{"compound": "monoclinic Ba2Ti4O9F2", "space_group": "C2/m", "system": "S_F defect", "method": "r2SCAN with HSE06 band edges", "remark": "further charges may be stable", "transition level above valence band (+3/+1) [eV]": 2.40, "transition level below conduction band (+3/+1) [eV]": 1.71, "transition level above valence band (+1/-1) [eV]": 2.63, "transition level below conduction band (+1/-1) [eV]": 1.48}